DFT results

The point defect V$_\text{In}$ in AgMg$_2$InSe$_4$ [Cm] (at the chemical potential limit most favorable to the defect) was studied in r2SCAN+rVV10 with HSE06 band edges, where its formation energy E$_f$ of the defect with charge +1 for a Fermi level at the top of the valence band equals 1.72 eV, its formation energy E$_f$ of the defect with charge -2 for a Fermi level at the top of the valence band equals 3.25 eV and its formation energy E$_f$ of the defect with charge -3 for a Fermi level at the top of the valence band equals 4.85 eV.